{"compound": "amorphous InGaZnO4 of low density (5.24 g/cm³)", "system": "In atom (bonded to 5 O; 2.74 Å from the defect) at interstitial H (charge -1; as a hydroxyl; nearest metals Ga at 2.5 Å, Ga at 2.7 Å, In at 2.7 Å, Ga at 3.3 Å and Zn at 3.3 Å)", "method": "HSE06 on r2SCAN geometries", "remark": "such values missed their lab check, which had only other elements; a learned potential made the glass; metals trap two of the electrons, and in HSE06 such forms are almost never as stable as charge +1; includes a lasting rearrangement of the glass", "¹¹⁵In quadrupole coupling C_Q (eQV_zz/h) [MHz]": 196}